First-principles data

rev-vdW-DF2 run on the reaction CHCCC* → CCCC* + H* on Ru(10-15) (remark: this method missed its lab check) finished: E_a from the adsorbed reactant = 0.62 eV
rev-vdW-DF2 run on the reaction Mo(CH2CHCHCH)* → Mo* + CH2CHCHCH* on Mo(110) (remark: this method missed its lab check) finished: E_a from the adsorbed reactant = 0.63 eV
optB88-vdW//rev-vdW-DF2 run on Al(N(CH3)2)3Cl* → Al(N(CH3)2)2Cl* + N(CH3)2* on the Al/Co-terminated CoAl(110) surface (remark: the same calculation in rev-vdW-DF2 missed its lab check; the program warned about an electronic state) finished: E_a from the adsorbed reactant = 0.52 eV
r2SCAN+rVV10//rev-vdW-DF2 run on elementary step CF3C(O)CC(CF3)O* + * → CF2C(O)CC(CF3)O* + F* on Rh(211) (remark: the same calculation in rev-vdW-DF2 missed its lab check; the slab's lower magnetic state isn't used) finished: E_a from the adsorbed reactant = 1.01 eV